- HfZrO4 (Pc), vacancy-vacancy pair (VO–VZr), at an O site coordinated by 2 Hf and 1 Zr (mean distance 2.11 Å), magnetic moment 0 μB in charge state +2 and 1 μB in charge state +1, metastable configuration in charge state +2: HSE06 (remark: a lower electronic state was found; one charge would lose its carrier to a band; the host also self-traps holes; such energies were too low in their lab check) vertical photoionization energy (hole release from charge +2) 1.68 eV
- monoclinic HfO2 (P21/c), Si on Hf's site next to a vacancy of O, on the O site with 3 Hf neighbours at a mean 2.08 Å, net spin 1 μB at charge +1 and 0 μB at charge 0, in a metastable form at charge 0: HSE06 (remark: one charge is never the lowest (negative U); such energies were too low in their lab check) vertical photoionization energy (electron release from charge 0) 2.94 eV
- alpha-Al2O3, Mg-H pair (Mg_Al–H_i), N↑ − N↓ equivalent to 0 μB at q = 0 and 1 μB at q = -1, higher-lying local minimum at q = 0: r2SCAN (remark: one charge is never the lowest (negative U); such energies were too low in their lab check) vertical photoionization energy (electron release from charge -1) 5.59 eV, vertical emission energy if radiative (hole capture at charge -1) 1.56 eV
- β-Ga2O3, substitutional Se impurity at the O site (SeO), oxygen site having 3 gallium neighbours, mean distance 1.91 Å, excess of spin-up over spin-down worth 1 μB at charge +1 and 0 μB at charge 0: r2SCAN (remark: one charge is never the lowest (negative U); the host also self-traps holes; such energies were too low in their lab check) vertical photoionization energy (hole release from charge +1) 1.63 eV